Relaxed structures from a DFT study of the etch step (*N)SiF3 + HCl(g) + H2O(g) → *NH + H2O(g) + SiClF3(g) (HCl breaking the last Si-N back bond, with H2O as the proton's relay; once the site has reacted with 2 HF; the site also has a dative bond) on β-Si3N4(0001) with 6.0 NH2 and 6.0 NH per nm²

They can include metastable forms and reference structures, such as a clean host or a free molecule. Learned potentials proposed many of the starting structures, and made any amorphous part.

A slab (ClF3H48N68OSi45), relaxed in r2SCAN+rVV10 with the first 60 atoms held:
166
Lattice="13.1581 0 0 -6.5791 11.3953 0 0 0 25" pbc="T T F"
H 10.91 0.98 6
H 6.86 1.36 6
H 1.97 1.46 6
H 4.33 4.77 6
H 0.28 5.16 6
H 8.55 5.26 6
H -2.25 8.57 6
H 6.86 8.96 6
H 1.97 9.06 6
H 4.55 1.87 6.36
H -0.66 2.73 6.36
H 9.27 3 6.36
H -2.03 5.66 6.36
H 5.92 6.52 6.36
H 2.69 6.8 6.36
H 4.55 9.46 6.36
H -0.66 10.32 6.36
H -3.89 10.6 6.36
N 8.77 0 7.2
Si 10.49 0.21 7.2
Si 7.73 1.38 7.2
Si 1.52 2.21 7.2
N -0.2 2.39 7.2
N 4.61 2.43 7.2
N 8.75 2.78 7.2
N 2.19 3.8 7.2
Si 3.91 4.01 7.2
Si 1.15 5.18 7.2
Si 8.1 6.01 7.2
N -1.97 6.22 7.2
N 6.38 6.19 7.2
N 2.17 6.58 7.2
N 8.768 7.6 7.2
Si -2.67 7.81 7.2
Si 7.73 8.98 7.2
Si 1.52 9.8 7.2
N -0.2 9.99 7.2
N 4.61 10.02 7.2
N -4.41 10.38 7.2
N 4.39 0 8.65
N 10.98 1.02 8.65
N 1.97 1.37 8.65
N 6.78 1.41 8.65
Si 5.06 1.59 8.65
Si -1.15 2.42 8.65
Si 9.25 3.59 8.65
N -2.19 3.8 8.65
N 4.41 4.82 8.65
N 0.2 5.2 8.65
N 8.55 5.17 8.65
Si -1.52 5.39 8.65
Si 5.43 6.22 8.65
Si 2.67 7.38 8.65
N 4.39 7.6 8.65
N -2.17 8.62 8.65
N 1.97 8.97 8.65
N 6.78 9 8.65
Si 5.06 9.19 8.65
Si -1.15 10.02 8.65
Si -3.91 11.18 8.65
N 8.766 0.008 10.113
Si 10.485 0.205 10.1
Si 7.735 1.402 10.107
Si 1.509 2.213 10.095
N -0.218 2.399 10.093
N 4.637 2.414 10.101
N 8.76 2.802 10.099
Si 3.927 3.993 10.12
Si 1.163 5.18 10.095
Si 8.091 6.008 10.101
N -1.949 6.216 10.101
N 6.361 6.183 10.098
N 2.175 6.592 10.098
N -4.384 7.596 10.12
Si -2.663 7.8 10.108
Si 7.738 8.981 10.106
Si 1.509 9.82 10.079
N -0.213 9.981 10.099
N 4.613 10.01 10.104
N -4.393 10.375 10.097
N 2.202 3.802 10.16
N 10.95 1.025 11.546
N 2.023 1.349 11.461
Si -1.175 2.41 11.542
Si 2.672 7.41 11.546
N 1.993 8.997 11.528
N 6.803 1.418 11.563
Si 5.084 1.566 11.559
Si 9.249 3.613 11.558
N 4.399 4.797 11.591
N 0.228 5.199 11.553
N 8.558 5.195 11.551
Si -1.5 5.395 11.566
Si 5.419 6.202 11.558
N 4.386 7.59 11.648
N -2.163 8.593 11.562
N 6.805 9.007 11.571
Si 5.083 9.184 11.564
Si -1.15 9.983 11.568
Si -3.89 11.181 11.556
N -2.187 3.811 11.663
N -2.169 11.368 11.664
H 2.244 1.977 12.23
N -0.195 2.41 12.937
N 4.535 2.417 12.927
N 8.731 2.756 12.937
N 6.459 6.242 12.907
N -0.129 9.947 12.95
Si 1.556 9.866 12.935
N 4.582 10.064 12.947
Si 10.488 0.238 13.027
H 0.433 1.621 13.032
Si 1.17 5.162 12.985
Si 8.147 6.028 13.014
N -1.96 6.268 12.963
N 2.131 6.588 12.962
Si 7.757 8.976 13.031
N -4.44 10.387 12.971
N 8.78 0.024 13.142
Si 7.71 1.391 13.052
Si 3.977 4.014 13.095
Si -2.644 7.84 13.056
N -4.356 7.611 13.155
N 2.284 3.944 13.449
H 2.927 6.46 13.589
H 4.212 1.811 13.673
H 9.426 2.797 13.676
H -2.373 5.655 13.664
H 5.97 6.589 13.722
H -3.726 10.4 13.698
H -0.525 10.474 13.725
H -0.765 2.484 13.767
H 5.109 9.728 13.757
N 8.671 5.212 14.439
H 1.786 8.008 14.443
N 2.059 8.995 14.446
N 10.891 1.048 14.497
N 6.821 1.366 14.492
H -0.651 4.568 14.456
N 0.299 4.913 14.518
N 4.608 4.873 14.46
N -2.278 8.742 14.462
N 6.784 9.045 14.482
H 5.606 4.824 14.605
H 3.067 9.051 14.575
H 6.074 2.008 14.692
H 8.324 4.289 14.651
H -1.352 8.927 14.823
H 11.819 1.046 14.893
Si 1.678 3.526 15.035
H 6.909 9.907 14.999
H 0.295 5.732 15.142
H 6.899 8.274 15.125
H 6.921 0.645 15.199
H 10.205 0.921 15.23
H -2.918 8.618 15.233
F 2.801 2.357 15.31
H 4.129 4.684 15.331
H 8.768 5.777 15.27
H 1.551 9.45 15.266
F 0.468 2.595 15.567
F 2.167 4.497 16.233
O 0.782 7.065 16.277
Cl 0.191 10.062 16.526
H 0.487 7.958 16.565
H 1.222 6.656 17.027

A slab (F3H45N68Si45), relaxed in r2SCAN+rVV10 with the first 60 atoms held:
161
Lattice="13.1581 0 0 -6.5791 11.3953 0 0 0 25" pbc="T T F"
H 10.91 0.98 6
H 6.86 1.36 6
H 1.97 1.46 6
H 4.33 4.77 6
H 0.28 5.16 6
H 8.55 5.26 6
H -2.25 8.57 6
H 6.86 8.96 6
H 1.97 9.06 6
H 4.55 1.87 6.36
H -0.66 2.73 6.36
H 9.27 3 6.36
H -2.03 5.66 6.36
H 5.92 6.52 6.36
H 2.69 6.8 6.36
H 4.55 9.46 6.36
H -0.66 10.32 6.36
H -3.89 10.6 6.36
N 8.77 0 7.2
Si 10.49 0.21 7.2
Si 7.73 1.38 7.2
Si 1.52 2.21 7.2
N -0.2 2.39 7.2
N 4.61 2.43 7.2
N 8.75 2.78 7.2
N 2.19 3.8 7.2
Si 3.91 4.01 7.2
Si 1.15 5.18 7.2
Si 8.1 6.01 7.2
N -1.97 6.22 7.2
N 6.38 6.19 7.2
N 2.17 6.58 7.2
N 8.768 7.6 7.2
Si -2.67 7.81 7.2
Si 7.73 8.98 7.2
Si 1.52 9.8 7.2
N -0.2 9.99 7.2
N 4.61 10.02 7.2
N -4.41 10.38 7.2
N 4.39 0 8.65
N 10.98 1.02 8.65
N 1.97 1.37 8.65
N 6.78 1.41 8.65
Si 5.06 1.59 8.65
Si -1.15 2.42 8.65
Si 9.25 3.59 8.65
N -2.19 3.8 8.65
N 4.41 4.82 8.65
N 0.2 5.2 8.65
N 8.55 5.17 8.65
Si -1.52 5.39 8.65
Si 5.43 6.22 8.65
Si 2.67 7.38 8.65
N 4.39 7.6 8.65
N -2.17 8.62 8.65
N 1.97 8.97 8.65
N 6.78 9 8.65
Si 5.06 9.19 8.65
Si -1.15 10.02 8.65
Si -3.91 11.18 8.65
N 8.769 0.005 10.125
Si 10.488 0.198 10.102
Si 7.737 1.395 10.103
Si 1.509 2.213 10.095
N -0.217 2.399 10.094
N 4.635 2.417 10.098
N 8.76 2.798 10.099
Si 3.928 3.997 10.12
Si 1.165 5.185 10.093
Si 8.085 6.006 10.102
N -1.95 6.214 10.1
N 6.357 6.182 10.098
N 2.177 6.594 10.102
N -4.383 7.593 10.128
Si -2.662 7.799 10.106
Si 7.739 8.981 10.104
Si 1.508 9.812 10.099
N -0.214 9.986 10.094
N 4.619 10.01 10.098
N -4.39 10.373 10.095
N 2.203 3.804 10.165
N 2.017 1.347 11.462
Si -1.17 2.406 11.544
N 0.224 5.189 11.548
N 10.973 1.005 11.554
N 6.797 1.423 11.558
Si 5.075 1.569 11.554
Si 9.247 3.607 11.559
N 4.406 4.796 11.593
N 8.551 5.186 11.554
Si -1.503 5.387 11.562
Si 5.417 6.209 11.565
Si 2.661 7.419 11.559
N -2.156 8.594 11.558
N 1.962 8.991 11.554
N 6.805 9.018 11.562
Si 5.085 9.185 11.56
Si -1.145 9.992 11.562
Si -3.892 11.178 11.554
N -2.191 3.802 11.661
N 4.381 7.597 11.659
N -2.173 11.373 11.656
H 2.246 1.976 12.228
N -0.196 2.434 12.944
N 4.527 2.419 12.926
N 8.745 2.735 12.941
N 6.458 6.259 12.911
N -0.141 9.994 12.944
N 4.583 10.061 12.94
Si 10.475 0.225 13.022
Si 7.716 1.369 13.025
H 0.45 1.66 13.042
Si 1.177 5.147 12.971
Si 8.143 6.036 13.009
N -1.979 6.255 12.956
N 2.123 6.567 12.955
Si -2.651 7.836 13.035
Si 7.737 8.982 13.033
Si 1.552 9.812 13.027
N -4.429 10.375 12.965
Si 3.981 4.025 13.1
N 8.771 0.013 13.178
N -4.357 7.621 13.179
N 2.281 3.925 13.467
H 9.479 2.735 13.645
H -2.428 5.643 13.636
H 2.901 6.494 13.612
H 6.102 6.904 13.615
H 4.195 9.429 13.639
H -0.503 10.647 13.636
H 4.184 1.806 13.658
H -3.726 10.395 13.7
H -0.777 2.483 13.768
N 6.721 1.298 14.431
H -0.653 4.539 14.418
N 4.591 4.907 14.442
N 8.693 5.197 14.422
N -2.218 8.732 14.442
N 6.735 8.875 14.437
N 2.14 9.01 14.436
N 10.906 1.071 14.48
N 0.279 4.927 14.504
H 5.581 5.093 14.487
H 6.061 2.041 14.608
H 8.338 4.263 14.57
H 1.856 8.064 14.631
H -1.24 8.903 14.622
H 6.095 9.638 14.599
H 11.846 0.997 14.846
Si 1.73 3.571 15.074
H 0.204 5.758 15.081
H 10.253 0.896 15.232
H 7.181 1.005 15.28
H 4.206 4.69 15.35
H 8.638 5.744 15.27
H -2.708 8.465 15.284
H 7.241 8.653 15.284
H 2.189 9.57 15.274
F 2.904 2.479 15.43
F 0.54 2.612 15.582
F 2.134 4.616 16.235

A slab (ClF3H48N68OSi45), relaxed in r2SCAN+rVV10 with the first 60 atoms held:
166
Lattice="13.1581 0 0 -6.5791 11.3953 0 0 0 25" pbc="T T F"
H 10.91 0.98 6
H 6.86 1.36 6
H 1.97 1.46 6
H 4.33 4.77 6
H 0.28 5.16 6
H 8.55 5.26 6
H -2.25 8.57 6
H 6.86 8.96 6
H 1.97 9.06 6
H 4.55 1.87 6.36
H -0.66 2.73 6.36
H 9.27 3 6.36
H -2.03 5.66 6.36
H 5.92 6.52 6.36
H 2.69 6.8 6.36
H 4.55 9.46 6.36
H -0.66 10.32 6.36
H -3.89 10.6 6.36
N 8.77 0 7.2
Si 10.49 0.21 7.2
Si 7.73 1.38 7.2
Si 1.52 2.21 7.2
N -0.2 2.39 7.2
N 4.61 2.43 7.2
N 8.75 2.78 7.2
N 2.19 3.8 7.2
Si 3.91 4.01 7.2
Si 1.15 5.18 7.2
Si 8.1 6.01 7.2
N -1.97 6.22 7.2
N 6.38 6.19 7.2
N 2.17 6.58 7.2
N 8.768 7.6 7.2
Si -2.67 7.81 7.2
Si 7.73 8.98 7.2
Si 1.52 9.8 7.2
N -0.2 9.99 7.2
N 4.61 10.02 7.2
N -4.41 10.38 7.2
N 4.39 0 8.65
N 10.98 1.02 8.65
N 1.97 1.37 8.65
N 6.78 1.41 8.65
Si 5.06 1.59 8.65
Si -1.15 2.42 8.65
Si 9.25 3.59 8.65
N -2.19 3.8 8.65
N 4.41 4.82 8.65
N 0.2 5.2 8.65
N 8.55 5.17 8.65
Si -1.52 5.39 8.65
Si 5.43 6.22 8.65
Si 2.67 7.38 8.65
N 4.39 7.6 8.65
N -2.17 8.62 8.65
N 1.97 8.97 8.65
N 6.78 9 8.65
Si 5.06 9.19 8.65
Si -1.15 10.02 8.65
Si -3.91 11.18 8.65
N 8.768 0.002 10.122
Si 10.483 0.197 10.087
Si 7.736 1.394 10.102
Si 1.506 2.211 10.094
N -0.221 2.394 10.096
N 4.629 2.422 10.09
N 8.762 2.796 10.103
Si 3.919 4.001 10.115
Si 1.158 5.188 10.122
Si 8.087 6.003 10.107
N -1.934 6.218 10.101
N 6.359 6.18 10.095
N 2.175 6.593 10.099
N -4.382 7.591 10.125
Si -2.66 7.798 10.106
Si 7.741 8.98 10.103
Si 1.503 9.807 10.102
N -0.218 9.986 10.096
N 4.619 10.016 10.094
N -4.393 10.374 10.094
N 2.196 3.801 10.177
N 10.973 1.007 11.541
N 2.015 1.347 11.467
N 6.792 1.41 11.549
Si 5.076 1.573 11.536
Si -1.184 2.42 11.541
Si 2.678 7.423 11.543
Si 9.241 3.611 11.567
N -2.194 3.811 11.644
N 4.391 4.81 11.583
N 0.243 5.197 11.614
N 8.54 5.187 11.562
Si -1.495 5.39 11.567
Si 5.417 6.217 11.555
N 4.395 7.611 11.633
N -2.165 8.601 11.557
N 1.953 8.984 11.556
N 6.805 9.034 11.561
Si 5.091 9.192 11.554
Si -1.151 9.996 11.565
Si -3.895 11.172 11.556
N -2.178 11.381 11.656
H 2.4 1.978 12.164
N 4.492 2.446 12.882
N 8.743 2.718 12.931
N 6.441 6.249 12.907
N -2.051 6.25 12.933
N 2.222 6.542 12.928
N 4.563 10.056 12.939
Si 10.418 0.197 12.951
Si 7.693 1.37 13.033
H 0.599 1.875 12.955
N -0.289 2.356 12.99
Si 8.124 6.035 13.024
Si -2.682 7.844 13.028
Si 7.724 8.989 13.039
Si 1.53 9.789 13.042
N -0.158 9.987 12.952
N -4.433 10.377 12.97
Si 3.98 4.058 13.091
Si 1.162 5.23 13.098
N 8.747 0.001 13.164
N -4.381 7.628 13.168
H -0.265 3.192 13.56
N 2.266 3.927 13.585
H -2.529 5.617 13.577
H 2.958 6.578 13.627
H 6.08 6.88 13.62
H 4.137 9.417 13.614
H -0.504 10.649 13.649
H 4.305 1.827 13.662
H -3.725 10.388 13.701
H 9.189 2.978 13.806
H 11.94 1.478 14.166
H -0.729 5.823 14.323
N 6.676 1.296 14.416
N 0.097 5.247 14.443
N -2.236 8.721 14.439
N 6.719 8.864 14.435
N 2.131 9.003 14.441
N 11.059 0.982 14.454
N 4.624 4.868 14.452
H 5.614 5.035 14.529
N 8.667 5.255 14.451
H 6.083 2.103 14.563
H -1.262 8.911 14.619
H 6.069 9.607 14.633
H 1.787 8.09 14.69
H 8.378 4.355 14.809
H 10.421 1.661 14.942
Si 2.083 3.239 15.118
H 11.22 0.271 15.171
H 8.893 5.86 15.227
H 7.245 1.194 15.255
H 4.16 4.884 15.346
H -2.727 8.466 15.284
H 7.204 8.576 15.274
H 2.292 9.593 15.252
F 3.217 2.17 15.406
H 0.492 5.385 15.363
F 0.756 2.465 15.461
Cl 9.155 2.505 16.309
F 2.232 4.309 16.285
H 9.513 0.452 16.639
O 3.256 10.915 16.596
H 3.368 10.657 17.515

A slab (F3H45N68Si45), relaxed in r2SCAN+rVV10 with the first 60 atoms held:
161
Lattice="13.1581 0 0 -6.5791 11.3953 0 0 0 25" pbc="T T F"
H 10.91 0.98 6
H 6.86 1.36 6
H 1.97 1.46 6
H 4.33 4.77 6
H 0.28 5.16 6
H 8.55 5.26 6
H -2.25 8.57 6
H 6.86 8.96 6
H 1.97 9.06 6
H 4.55 1.87 6.36
H -0.66 2.73 6.36
H 9.27 3 6.36
H -2.03 5.66 6.36
H 5.92 6.52 6.36
H 2.69 6.8 6.36
H 4.55 9.46 6.36
H -0.66 10.32 6.36
H -3.89 10.6 6.36
N 8.77 0 7.2
Si 10.49 0.21 7.2
Si 7.73 1.38 7.2
Si 1.52 2.21 7.2
N -0.2 2.39 7.2
N 4.61 2.43 7.2
N 8.75 2.78 7.2
N 2.19 3.8 7.2
Si 3.91 4.01 7.2
Si 1.15 5.18 7.2
Si 8.1 6.01 7.2
N -1.97 6.22 7.2
N 6.38 6.19 7.2
N 2.17 6.58 7.2
N 8.768 7.6 7.2
Si -2.67 7.81 7.2
Si 7.73 8.98 7.2
Si 1.52 9.8 7.2
N -0.2 9.99 7.2
N 4.61 10.02 7.2
N -4.41 10.38 7.2
N 4.39 0 8.65
N 10.98 1.02 8.65
N 1.97 1.37 8.65
N 6.78 1.41 8.65
Si 5.06 1.59 8.65
Si -1.15 2.42 8.65
Si 9.25 3.59 8.65
N -2.19 3.8 8.65
N 4.41 4.82 8.65
N 0.2 5.2 8.65
N 8.55 5.17 8.65
Si -1.52 5.39 8.65
Si 5.43 6.22 8.65
Si 2.67 7.38 8.65
N 4.39 7.6 8.65
N -2.17 8.62 8.65
N 1.97 8.97 8.65
N 6.78 9 8.65
Si 5.06 9.19 8.65
Si -1.15 10.02 8.65
Si -3.91 11.18 8.65
N 8.77 0.005 10.126
Si 10.489 0.202 10.101
Si 7.738 1.396 10.102
Si 1.5 2.211 10.096
N -0.223 2.401 10.092
N 4.632 2.422 10.091
N 8.759 2.799 10.098
Si 3.918 4 10.117
Si 1.156 5.187 10.122
Si 8.085 6.003 10.103
N -1.938 6.215 10.102
N 6.358 6.182 10.097
N 2.178 6.591 10.096
N -4.382 7.589 10.131
Si -2.66 7.796 10.105
Si 7.742 8.981 10.103
Si 1.508 9.812 10.098
N -0.214 9.984 10.094
N 4.619 10.015 10.094
N -4.383 10.367 10.093
N 2.195 3.801 10.179
N 2.005 1.332 11.454
Si 5.074 1.572 11.537
Si 2.679 7.418 11.538
N 10.98 1.004 11.553
N 6.796 1.42 11.555
Si -1.172 2.41 11.551
Si 9.247 3.608 11.559
N -2.19 3.805 11.649
N 4.396 4.807 11.589
N 0.24 5.209 11.609
N 8.534 5.181 11.559
Si -1.494 5.384 11.568
Si 5.416 6.217 11.557
N 4.395 7.612 11.64
N -2.163 8.598 11.559
N 1.962 8.985 11.551
N 6.807 9.033 11.561
Si 5.088 9.2 11.556
Si -1.148 9.994 11.56
Si -3.891 11.175 11.553
N -2.172 11.377 11.655
H 2.178 1.947 12.241
N -0.193 2.44 12.928
N 4.519 2.439 12.893
N 8.75 2.731 12.94
N -2.054 6.246 12.934
N 6.439 6.264 12.918
N 2.209 6.532 12.915
N -0.145 9.997 12.943
N 4.573 10.066 12.936
Si 10.474 0.238 13.025
Si 7.718 1.368 13.021
Si 8.126 6.038 13.011
Si -2.681 7.839 13.026
Si 7.727 8.998 13.036
Si 1.549 9.808 13.018
N -4.424 10.38 12.973
Si 3.991 4.04 13.096
Si 1.152 5.203 13.095
N 8.768 0.005 13.183
H 0.362 1.638 13.177
N -4.383 7.629 13.185
H 9.503 2.685 13.626
N 2.288 3.944 13.601
H -2.522 5.616 13.587
H 2.922 6.611 13.632
H 6.101 6.936 13.606
H 4.2 9.431 13.639
H -0.501 10.66 13.629
H 4.312 1.822 13.667
H -0.531 2.954 13.726
H -3.708 10.38 13.697
H -0.699 5.875 14.339
N 6.713 1.313 14.427
N 8.671 5.199 14.418
N -2.222 8.721 14.435
N 6.719 8.897 14.44
N 2.106 8.971 14.431
N 10.867 1.113 14.462
H 8.38 4.241 14.547
N 4.691 4.685 14.523
H 5.654 4.987 14.479
N 0.118 5.288 14.467
H 6.119 2.104 14.635
H 1.699 8.063 14.609
H -1.241 8.904 14.585
H 6.097 9.676 14.602
H 11.821 1.314 14.718
Si 2.088 3.242 15.12
H 4.162 5.264 15.155
H 10.338 0.819 15.272
H 7.187 1.003 15.263
H 8.629 5.723 15.281
H -2.678 8.425 15.287
H 7.236 8.68 15.282
H 2.088 9.537 15.268
F 3.164 2.111 15.404
H 0.556 5.48 15.357
F 0.733 2.5 15.463
F 2.245 4.291 16.307
